Q: What does HSE06-D3//r2SCAN+rVV10 give for CF on Si(100)-(2×1) where every dimer carries one OH on one atom and one H on the other, the OH always on the same side of the row (undissociated, 0.85 molecules/nm²) (remark: not checked against measurements; the surface is metastable, as it has a lower form; at best metastable, as a reacted form is lower in r2SCAN+rVV10)?
A: The binding energy to the surface (negative if bound) is -0.71 eV.